DFT results

r²SCAN+U run on La4CoMn3O12 in P-1 finished: electron occupation of the 5d subshell per lanthanum atom = 1.1, occupied La 5d band center relative to the Fermi level = -4.40 eV, electron occupation of the 4f subshell per lanthanum atom = 0.2, occupied La 4f band center relative to the Fermi level = -3.46 eV, electron occupation of the 3d subshell per cobalt atom = 7.1, occupied Co 3d band center relative to the Fermi level = -3.89 eV